First-principles data

Formula & Space group & Functional & AFQMC cohesive energy [eV atom⁻¹] & Proportion of the cohesion energy arising from correlation effects [%] & lab value \\
\hline
cubic antiperovskite Mg$_3$PN & - & AFQMC on cohesion (with the RPA's size correction) & 3.51 & 44 & - \\
barium cadmium hydride (BaCdH$_4$) & I4$_1$/a & AFQMC on cohesion (with the RPA's size correction) & 2.34 & 28 & - \\
indium(I) bromide & Cmcm & AFQMC on cohesion (with the RPA's size correction) & 2.83 & 45 & - \\
RbAlAsH & P3m1 & AFQMC on cohesion (with the RPA's size correction) & 2.99 & 38 & - \\
zinc blende boron phosphide & - & AFQMC on cohesion (with the RPA's size correction) & 5.26 & 35 & cohesive energy 5.2 eV per atom (zincblende) \\
LiSiBO$_4$ & I$\bar{4}$ & AFQMC on cohesion (with the RPA's size correction) & 6.18 & 29 & - \\
BeAl2O4 & Fd-3m & AFQMC on cohesion (with the RPA's size correction) & 6.36 & 28 & - \\
antifluorite potassium oxide & Fm$\bar{3}$m & AFQMC on cohesion (with the RPA's size correction) & 2.66 & 57 & cohesive energy 2.73 eV per atom (atomization enthalpy at 298 K, from measured heats, thermochemical cycle) \\
high-temperature hexagonal barium aluminate & - & AFQMC on cohesion (with the RPA's size correction) & 6.22 & 29 & - \\
Ni2In-type calcium hydride & - & AFQMC on cohesion (with the RPA's size correction) & 2.74 & 27 & CaH2 (Pnma): cohesive energy 2.75 eV per atom \\
CsSbBr6 & R-3 & AFQMC on cohesion (with the RPA's size correction) & 2.41 & 51 & - \\
potassium silver selenide (KAgSe) & P4/nmm & AFQMC on cohesion (with the RPA's size correction) & 2.87 & 45 & - \\
cesium borohydride & F$\bar{4}$3m & AFQMC on cohesion (with the RPA's size correction) & 3.16 & 22 & - \\
magnesium nitride chloride & R$\bar{3}$m & AFQMC on cohesion (with the RPA's size correction) & 3.75 & 38 & - \\
cesium copper oxide (CsCuO) & Cmcm & AFQMC on cohesion (with the RPA's size correction) & 3.46 & 56 & - \\
strontium zinc nitride (SrZn$_2$N$_2$) & P$\bar{3}$m1 & AFQMC on cohesion (with the RPA's size correction) & 3.26 & 60 & - \\
antifluorite beryllium carbide & - & AFQMC on cohesion (with the RPA's size correction) & 5.18 & 26 & cohesive energy 5.12 eV per atom (cubic, atomization energy from thermochemical data at 298 K) \\
NaH & Pm-3m & AFQMC on cohesion (with the RPA's size correction) & 1.88 & 35 & NaH (Fm-3m): cohesive energy 1.98 eV per atom \\
anti-Ruddlesden–Popper Ca$_4$As$_2$O & I4/mmm & AFQMC on cohesion (with the RPA's size correction) & 4.15 & 35 & - \\
BaS2 & C2/c & AFQMC on cohesion (with the RPA's size correction) & 4.31 & 36 & - \\
Be3P2 & P-4m2 & AFQMC on cohesion (with the RPA's size correction) & 3.86 & 37 & - \\
Cd2AsBr & P-4m2 & AFQMC on cohesion (with the RPA's size correction) & 2.11 & 46 & - \\
β-tellurium trioxide & - & AFQMC on cohesion (with the RPA's size correction) & 3.56 & 70 & - \\
SrCuSeF & P4/nmm & AFQMC on cohesion (with the RPA's size correction) & 4.42 & 33 & - \\
CsCl-type cesium bromide & Pm$\bar{3}$m & AFQMC on cohesion (with the RPA's size correction) & 3.14 & 28 & cohesive energy 3.029 eV per atom \\
PbSb2O6 & P-31m & AFQMC on cohesion (with the RPA's size correction) & 4.35 & 55 & - \\
thallium copper selenide (TlCu$_3$Se$_2$) & P$\bar{3}$m1 & AFQMC on cohesion (with the RPA's size correction) & 3.28 & 55 & - \\
perovskite cesium calcium hydride & - & AFQMC on cohesion (with the RPA's size correction) & 2.45 & 27 & - \\
SrAlSnH & P3m1 & AFQMC on cohesion (with the RPA's size correction) & 3.30 & 38 & - \\
aluminum arsenate & C222$_1$ & AFQMC on cohesion (with the RPA's size correction) & 5.16 & 39 & - \\
cesium silver oxide (CsAgO) & Cmcm & AFQMC on cohesion (with the RPA's size correction) & 2.92 & 62 & - \\
lithium beryllium antimonide (LiBeSb) & P6$_3$mc & AFQMC on cohesion (with the RPA's size correction) & 3.04 & 44 & - \\